DFT results

PET-OMAD-S (machine-learned potential) run on ordered Ga0.75Al0.25P0.5Sb0.5(11-20) (P3m1), 6.1 Å thin film finished: surface energy σ = 0.53 J/m²
MS1 run on La3LuAl4O12 (Im-3m) (remark: doubtful: it includes the strain energy of another functional's geometry) finished: mixing energy relative to LaAlO3 and LuAlO3 in the Pm-3m structure = 6.274 meV per atom
N12 run on Ba2Sc2O5 (P4/mmm), point defect Y_Ba (8-fold site), 1 of 8 replaced finished: computed maximum gap around the Fermi energy = 1.727 eV, computed E_LUMO − E_HOMO = 0.000 eV
PBEsol+DMFT run on Zr6RhSn (Pm-3), Pt substituting for Rh, 1 in 4 finished: largest screened d-shell local moment in the paramagnetic phase = 0.026 Bohr magnetons, instantaneous d-shell moment (maximum over sites) = 1.262 Bohr magnetons
hybrid DFT (HSE06) run on FeCo4Ni(11-20) (P3m1), 6.1 Å thin film (remark: doubtful: it includes the strain energy of another functional's geometry) finished: surface energy σ = 1.35 J/m²
PBEsol+SOC run on zircon-type GdVO4 finished: computed maximum gap around the Fermi energy = 2.884 eV, computed E_LUMO − E_HOMO = 2.884 eV
PET-MAD-S 1.6 (machine-learned potential) run on LiAg3Pb4Te4F4 (I-42m) finished: formation enthalpy = -1.21 eV/atom
hybrid DFT (HSE06) run on EuHgPb(10-10) (P63mc), 12.9 Å thin film (remark: doubtful: it includes the strain energy of another functional's geometry) finished: surface energy σ = 0.78 J/m²